First-principles data

We ran DFT (r2SCAN) on Hg4Se2Te3Zn (C2/m) and found that its volume is 26 Å3/atom. We ran DFT (r2SCAN) on K2CaTa2O7 (I4/mmm) and found that its volume is 14 Å3/atom. When C6H4INO2 (P-1) (at 1.5 GPa) is calculated with rVV10, the volume is 11 Å3/atom. When Pt4Ni3 (R3) (no spin) is calculated with HSE12s, the volume is 14 Å3/atom. We ran DFT-PBEsol on B20 manganese monogermanide (under biaxial strain of -1% in the (111) plane) and found that its volume is 13 Å3/atom. We ran DFT-PBEsol on AgCu2InPd2 (P-6m2) and found that its volume is 15 Å3/atom. We ran MACE-MPA-0 (machine-learned potential) on BaNaNbO6Sn (F-43m) and found that its volume is 14 Å3/atom. When CoFe6 (R-3m) is calculated with MACE-MPA-0 (machine-learned potential), the volume is 12 Å3/atom. We ran DFT (r2SCAN) on Ga4AlAs5 (I-4) (+0.5% biaxial strain in the (001) plane) and found that its volume is 23 Å3/atom. When Co2Ni4Pt (Imm2) is calculated with DFT (r2SCAN), the volume is 11 Å3/atom. We ran PET-OMat-S (machine-learned potential) on Mo3Nb4W2 (P-3m1) (under biaxial strain of -1% in the (0001) plane) and found that its volume is 17 Å3/atom. When NiO2Zn (R3m) (parallel magnetic moments) is calculated with DFT-PBEsol, the volume is 11 Å3/atom.